amorphous HfO₂ with 6.7 OH/nm², reaction [C7H5O2]* + HfCl4 → Cl* + [C7H5O2]HfCl3* at a full inhibitor layer of benzoic acid (bound by PhCOOH + OH* → C7H5O2* + H2O; 5.0 per nm²), A = 1.19 nm², P = 10 Pa by transition-state theory on r2SCAN+rVV10 (remark: not checked against measurements; from a constrained structure, not a true saddle; one patch of a glass that a learned potential made; the final products' energy is unknown; with estimated vibrations) -> log10 of the net rate per site in s⁻¹, ignoring competing reactions (150 °C) -37.8, log10 of the net rate per site in s⁻¹, ignoring competing reactions (250 °C) -30.8, log10 of the net rate per site in s⁻¹, ignoring competing reactions (350 °C) -26.0